Simulation summary

According to hybrid DFT (HSE06), Au on Ga's site in zinc-blende GaAs in F-43m (charge +1, spin 3/2, about C3v symmetry, nucleus: Ga with 4 As at 2.45 to 2.47 Å, 4.04 Å from the atom with the most spin, mean of 3 alike) (remark: the ground state is unsure; the isotropic part lacks core polarization) has a ⁶⁹Ga isotropic hyperfine coupling of -9.38 MHz and an anisotropic part (A∥ − a$_{iso}$)/2 of the ⁶⁹Ga hyperfine interaction of 1.95 MHz.
According to r2SCAN on HSE06 geometries, the complex formed by a F substitutional on N and an In substitutional on Ga in gallium nitride (charge +1, spin 1/2, about Cs symmetry, nucleus: Ga with 4 N at 1.93 to 1.97 Å, 5.52 Å from the atom with the most spin, mean of 2 alike) (remark: this charge is never the stable one; the isotropic part lacks core polarization; in a test radical the isotropic part was over 25% off the all-electron value) has a ⁶⁹Ga isotropic hyperfine coupling of 23.8 MHz and an anisotropic part (A∥ − a$_{iso}$)/2 of the ⁶⁹Ga hyperfine interaction of 1.20 MHz.
According to r2SCAN on HSE06 geometries, an Os substitutional on Ga in gallium phosphide (charge 0, spin 1/2, about C3v symmetry, nucleus: Ga with 4 P at 2.36 to 2.40 Å, 3.82 Å from the atom with the most spin, mean of 6 alike) (remark: the isotropic part lacks core polarization; in a test radical the isotropic part was over 25% off the all-electron value) has a ⁶⁹Ga isotropic hyperfine coupling of 27.9 MHz and an anisotropic part (A∥ − a$_{iso}$)/2 of the ⁶⁹Ga hyperfine interaction of 1.44 MHz.
At the DD-PBE0 on HSE06 geometries level, Ga on Sn's site next to Zn on Sn's site in rutile SnO2 in P42/mnm (charge -2, spin 1/2, about Cs symmetry, nucleus: Ga with 6 O at 1.93 to 2.09 Å, part of the defect, 2.09 Å from the atom with the most spin) (remark: the isotropic part lacks core polarization) shows a ⁶⁹Ga isotropic hyperfine coupling of -46.1 MHz and an anisotropic part (A∥ − a$_{iso}$)/2 of the ⁶⁹Ga hyperfine interaction of -0.36 MHz.
At the PBEsol on HSE06 geometries level, the complex formed by a C substitutional on O and a Ca substitutional on Ga in monoclinic gallium(III) oxide (charge 0, spin 1/2, on the O site with 3 Ga at a mean 1.91 Å and the Ga site with 6 O at a mean 2.00 Å, about C1 symmetry, nucleus: Ga with 5 O at 1.99 to 2.08 Å and 1 C at 2.06 Å, 2.06 Å from the atom with the most spin) (remark: the isotropic part lacks core polarization) shows a ⁶⁹Ga isotropic hyperfine coupling of -26.3 MHz and an anisotropic part (A∥ − a$_{iso}$)/2 of the ⁶⁹Ga hyperfine interaction of 5.57 MHz.